DFT results

CaPdIn (P-62m) was studied in r2SCAN, where its compression modulus equals 69 GPa.

Within r2SCAN, Zr21S8 (I4/m) is found to have a ΔH_f of -1.02 eV per atom.

Within r2SCAN, an Y3U2O10(31-2) slab (C2/m) is found to have an E_surf of 0.94 J/m^2.

Ga2Se2S (Imm2) was studied in the Wannier-Mott model (on r²SCAN's masses and permittivity), where its Wannier–Mott exciton Rydberg energy Ry* equals 0.0418 eV and its a_exc (Wannier-Mott) equals 25.8 Å.

SrBiSe2F (Pmn21) was studied in r²SCAN+rVV10, where its cell volume per atom equals 25.0 Å3/atom.

Within r2SCAN, aluminium selenate (R-3) is found to have a compression modulus of 61 GPa.

Within r2SCAN, Ni5Zn2Sb (I4/mmm) is found to have a compression modulus of 177 GPa.

Within r2SCAN, ZrMoMn (Cmcm) is found to have a magnetization M of 0.00 Bohr magnetons per atom.